First-principles data

We ran transition-state theory with Eckart tunneling on r2SCAN-D4//ωB97X-D3(BJ) on the protolytic elimination of HCl from GeCl4 + (CH3)2NNH2 to form GeCl3NHN(CH3)2 in the gas phase (remark: the same calculation in ωB97M-V missed its lab check on rates) and found that its log10 of the rate constant in cm³ molecule⁻¹ s⁻¹ (100 °C, high-pressure limit) is -22.1, its log10 of the rate constant in cm³ molecule⁻¹ s⁻¹ (200 °C, high-pressure limit) is -20.6, its log10 of the rate constant in cm³ molecule⁻¹ s⁻¹ (300 °C, high-pressure limit) is -19.6 and its log10 of the rate constant in cm³ molecule⁻¹ s⁻¹ (400 °C, high-pressure limit) is -18.9.